Computed values

[PBEsol] BaLaFeO4 (100) surface (I4mm, tetragonal), 3.8 Å thick: EA = 3.07 eV
[PBEsol] Cs2Se, (010) slab, ca. 10 Å thick, outermost cesium exchanged for rubidium: EA = 1.27 eV